DFT results

compound; space group; system; method; remark; result
OH-terminated anatase TiO2(001) (4.7 terminal OH nm⁻²); -; "C atom (bonded to H and 2 N; C-N 1.33 Å) of intact adsorbed 1,2,4-triazole, coverage 0.78 per nm²"; r²SCAN ΔSCF on r²SCAN+rVV10 geometries; "not checked against measurements; the real surface's full reconstruction is left out"; "core-level C 1s binding-energy shift (relative to C bonded to H and 2 N in gaseous triazole, 1.32 and 1.34 Å from its heavy neighbours) -0.38 eV; initial-state part of the C 1s shift (relative to C bonded to H and 2 N in gaseous triazole, 1.32 and 1.34 Å from its heavy neighbours) 0.94 eV; final-state (screening) part of the C 1s shift (relative to C bonded to H and 2 N in gaseous triazole, 1.32 and 1.34 Å from its heavy neighbours) -1.32 eV"
Si(100)-(2×1), with one H on each dimer atom; -; "C atom (in C5HCuF6O2; bonded to H and 2 C) of the adsorbed product of the step Si-H* + Cu(hfac)2 → Si-Cu(hfac)* + Hhfac, coverage 0.85 per nm²"; PBEsol ΔSCF on r²SCAN+rVV10 geometries; "not checked against measurements; the product may have lower forms"; carbon 1s core-electron binding energy shift (ΔCEBE) from C bonded to 4 H in gaseous CH4 -1.62 eV
hydroxylated monoclinic HfO2(-111) surface (2.3 terminal OH/nm², 2.3 bridging OH/nm²); -; C atom (bonded to 3 H and N) of intact adsorbed MeNH2, coverage 0.76 per nm²; PBEsol ΔSCF on r²SCAN+rVV10 geometries; not checked against measurements; core-level C 1s binding-energy shift (relative to C bonded to 3 H and N in gaseous MeNH2) -0.46 eV
bare diamond(100), with symmetric dimers (2×1); -; "C atom (in C4H12NSi; bonded to 3 H and Si; one of 2 alike) of reacted SiMe3(NMe2) (split into C4H12NSi (on C) and CH3 (on C)), coverage 0.99 per nm²"; PBEsol ΔSCF on r²SCAN+rVV10 geometries; "not checked against measurements; other products may be lower"; C 1s core-level shift (CLS) from the C site with 3 H and one Si as nearest neighbors in an isolated DMATMS molecule 0.10 eV
monoclinic ZrO2; P21/c; C on O's site next to Sr on Zr's site, charge -2, on the O site with 4 Zr at 2.15 to 2.27 Å, atom: C with 1 O at 1.55 Å, 3 Zr at 2.09 to 2.33 Å and 1 Sr at 2.54 Å, part of the defect; PBEsol ΔSCF on r²SCAN geometries; "such values missed their lab check; less sure, as charge may have moved towards the hole"; C 1s XPS chemical shift vs. interstitial C (q = +4) -9.07 eV
InGaZnO4 (amorphous, 6.9 surface OH per nm²); -; "C atom (in C2H7OSn; bonded to 3 H and Sn; one of 2 alike) of the adsorbed product of the step O-SnMe3* + H2O → O-SnMe2(OH)* + CH4 (earlier: SnMe4 binds at O-H and loses Me as CH4), coverage 0.86 per nm²"; HSE06 ΔSCF on r²SCAN+rVV10 geometries; "not checked against measurements; one small patch, and a learned potential made the glass; the surface is metastable, as it has a lower form; the product may have lower forms"; core-level C 1s binding-energy shift (relative to C bonded to 3 H and Sn in gaseous SnMe4) -0.08 eV
amorphous SiO2 with 4.1 OH per nm²; -; "C atom (in C6H16HfN2; bonded to 3 H and N; one of 2 alike) of the adsorbed product of the step O-H* + O-Hf(NEtMe)3* → (O)2Hf(NEtMe)2* + HNEtMe (earlier: Hf(NEtMe)4 binds at O-H and loses NEtMe as HNEtMe), coverage 0.69 per nm²"; HSE06 ΔSCF on r²SCAN+rVV10 geometries; "not checked against measurements; one small patch, and a learned potential made the glass; the surface is metastable, as it has a lower form; the product may have lower forms"; carbon 1s core-electron binding-energy shift relative to C bonded to 3 H and N in gaseous Hf(NEtMe)4, averaged over 4 such atoms 0.16 eV
F/AlN(0001) at θ = 0.75 F per surface Al; -; "C atom (bonded to 3 H and N; C-N 1.51 Å) of intact adsorbed SiMe3(NMe2), coverage 1.00 per nm²"; HSE06 ΔSCF on r²SCAN+rVV10 geometries; "not checked against measurements; the slab has an unscreened polarization field; a bond of the surface opens"; C 1s core-level shift (CLS) from the C site with 3 H and one N as nearest neighbors in an isolated DMATMS molecule 0.46 eV
hydroxylated hexagonal La2O3(0001), with 10.0 OH per nm²; -; "C atom (in C4H10AlO; bonded to 3 H and C; one of 2 alike) of the adsorbed product of the step O-H* + AlMe2(OiPr) → O-AlMe(OiPr)* + CH4, coverage 0.83 per nm²"; HSE06 ΔSCF on r²SCAN+rVV10 geometries; "not checked against measurements; one of several forms of this termination; the surface is metastable, as it has a lower form; the product may have lower forms; a little less sure, as it converged slowly"; C 1s XPS chemical shift vs. C bonded to 3 H and one C in gaseous Me2Al(OiPr) -1.28 eV
clean Ta(110) surface; -; C atom (bonded to 3 H and C) of intact adsorbed EtOH, coverage 0.81 per nm²; RPBE ΔSCF on r²SCAN+rVV10 geometries; "not checked against measurements; at best metastable, as a reacted form is lower"; core-level C 1s binding-energy shift (relative to C bonded to 3 H and C in gaseous EtOH, after adding the adsorbate-free surface's work function) -0.49 eV
bare Ir(111); -; "C atom (bonded to 3 H and N; one of 4 alike) of intact adsorbed Hf(NEtMe)4, coverage 0.63 per nm²"; RPBE ΔSCF on r²SCAN+rVV10 geometries; not checked against measurements; core-level C 1s binding-energy shift (relative to C bonded to 3 H and N in gaseous Hf(NEtMe)4, a mean over 4 such atoms, after adding the adsorbate-free surface's work function) -0.80 eV
bare β-Si3N4 (0001) surface; -; "C atom (bonded to 3 H and C; C-C 1.51 Å) of intact adsorbed GaEt3, coverage 0.67 per nm²"; PBEsol ΔSCF on r²SCAN+rVV10 geometries; "not checked against measurements; the surface is metastable, as it has a lower form; partly dissociated, with a bond stretched by over 18%; at best metastable, as a reacted form is lower"; C 1s XPS chemical shift vs. C bonded to 3 H and one C in gaseous TEGa 0.83 eV
bare W(110); -; "C atom (in C12H30MoN4; bonded to 3 H and N; one of 4 alike) of reacted Mo(NtBu)2(NMe2)2 (split into C10H24MoN3 (on W) and C2H6N (on W)), coverage 0.67 per nm²"; r²SCAN ΔSCF on r²SCAN+rVV10 geometries; "not checked against measurements; other products may be lower"; "core-level C 1s binding-energy shift (relative to C bonded to 3 H and N in gaseous Mo(NtBu)2(NMe2)2, after adding the adsorbate-free surface's work function) -0.69 eV; initial-state part of the C 1s shift (relative to C bonded to 3 H and N in gaseous Mo(NtBu)2(NMe2)2, after adding the adsorbate-free surface's work function) 1.48 eV; final-state (screening) part of the C 1s shift (relative to C bonded to 3 H and N in gaseous Mo(NtBu)2(NMe2)2, after adding the adsorbate-free surface's work function) -2.17 eV"
surface-hydroxylated (0001) α-Al2O3 (areal density of bridging OH = 15.3 nm⁻²); -; "C atom (in a molecule with no bond to the surface; bonded to 3 H and C; one of 3 alike) of intact adsorbed (2,4-dimethylpentadienyl)(ethylcyclopentadienyl)ruthenium, coverage 0.73 per nm²"; r²SCAN ΔSCF on r²SCAN+rVV10 geometries; not checked against measurements; "core-level C 1s binding-energy shift (relative to C bonded to 3 H and C in gaseous Ru(EtCp)(dmpd), C-C 1.50 Å) -0.66 eV; initial-state part of the C 1s shift (relative to C bonded to 3 H and C in gaseous Ru(EtCp)(dmpd), C-C 1.50 Å) -0.07 eV; final-state (screening) part of the C 1s shift (relative to C bonded to 3 H and C in gaseous Ru(EtCp)(dmpd), C-C 1.50 Å) -0.59 eV"